Computed values

LiVO₃ (lithium metavanadate) (space group P2₁)
functional: r2SCAN
hydrostatic piezoelectric coefficient: 1.8 pC/N
least principal strain coefficient in a field along the polar axis: -6.3 pC/N
largest piezoelectric shear coefficient: 11.9 pC/N
largest coupling of a shear thickness vibration: 2.9 %
sensing figure of a clamped film: 4.3 GV/m

AcN (actinium mononitride) (space group P6₃mc)
functional: r2SCAN
hydrostatic piezoelectric coefficient: 12.9 pC/N
least principal strain coefficient in a field along the polar axis: -20.2 pC/N
largest piezoelectric shear coefficient: 57.3 pC/N
largest coupling of a shear thickness vibration: 22.6 %

wurtzite CuCl (space group P63mc)
functional: r2SCAN
hydrostatic piezoelectric coefficient: 1.9 pC/N
least principal strain coefficient in a field along the polar axis: -9.3 pC/N
largest piezoelectric shear coefficient: 28.3 pC/N
largest coupling of a shear thickness vibration: 13.8 %

LiZnAlS3 (space group Cc)
functional: r2SCAN
hydrostatic piezoelectric coefficient: 0.5 pC/N
largest piezoelectric shear coefficient: 6.0 pC/N
largest coupling of a shear thickness vibration: 1.6 %
sensing figure of a clamped film: 4.0 GV/m

LaGaAlN₃ (space group Cc)
functional: r2SCAN
hydrostatic piezoelectric coefficient: 2.9 pC/N
largest piezoelectric shear coefficient: 16.3 pC/N
largest coupling of a shear thickness vibration: 9.2 %

Si₂C₅ (space group Pna2₁)
functional: r2SCAN
hydrostatic piezoelectric coefficient: 11.1 pC/N
largest piezoelectric shear coefficient: 40.4 pC/N
largest coupling of a shear thickness vibration: 17.5 %

LiBaMgGaS₄ (space group I4̄)
functional: r2SCAN
hydrostatic piezoelectric coefficient: 0.0 pC/N
largest piezoelectric shear coefficient: 18.1 pC/N
largest coupling of a shear thickness vibration: 5.1 %

wurtzite magnesium monosulfide
functional: r2SCAN+rVV10
hydrostatic piezoelectric coefficient: 1.4 pC/N
least principal strain coefficient in a field along the polar axis: -6.2 pC/N
largest piezoelectric shear coefficient: 17.6 pC/N
largest coupling of a shear thickness vibration: 10.9 %

NaBaMgGaSe₄ (space group I4̄)
functional: r2SCAN
hydrostatic piezoelectric coefficient: 0.0 pC/N
largest piezoelectric shear coefficient: 60.6 pC/N
largest coupling of a shear thickness vibration: 12.0 %

MgAl₃GeN₅ (space group Pmn2₁)
functional: r2SCAN
hydrostatic piezoelectric coefficient: 0.6 pC/N
least principal strain coefficient in a field along the polar axis: -2.4 pC/N
largest piezoelectric shear coefficient: 6.4 pC/N
largest coupling of a shear thickness vibration: 6.3 %

GaAlO3 (space group Cc)
functional: r2SCAN
hydrostatic piezoelectric coefficient: 3.3 pC/N
largest piezoelectric shear coefficient: 15.4 pC/N
largest coupling of a shear thickness vibration: 10.6 %
sensing figure of a clamped film: 11.1 GV/m

NaGaTe₂ (space group Cmc2₁)
functional: r2SCAN
hydrostatic piezoelectric coefficient: 5.9 pC/N
least principal strain coefficient in a field along the polar axis: -9.2 pC/N
largest piezoelectric shear coefficient: 22.4 pC/N
largest coupling of a shear thickness vibration: 5.1 %

ScAl₂N₃ (space group Cmc2₁)
functional: r2SCAN
hydrostatic piezoelectric coefficient: 5.6 pC/N
least principal strain coefficient in a field along the polar axis: -7.5 pC/N
largest piezoelectric shear coefficient: 21.5 pC/N
largest coupling of a shear thickness vibration: 21.8 %
sensing figure of a clamped film: 15.3 GV/m

CaMgZn2O4 (space group Cmc21)
functional: r2SCAN
hydrostatic piezoelectric coefficient: 1.9 pC/N
least principal strain coefficient in a field along the polar axis: -13.4 pC/N
largest piezoelectric shear coefficient: 32.5 pC/N
largest coupling of a shear thickness vibration: 29.3 %

CaGeN₂ (space group Pca2₁)
functional: r2SCAN
hydrostatic piezoelectric coefficient: 0.2 pC/N
least principal strain coefficient in a field along the polar axis: -1.5 pC/N
largest piezoelectric shear coefficient: 3.2 pC/N
largest coupling of a shear thickness vibration: 0.8 %
sensing figure of a clamped film: 3.9 GV/m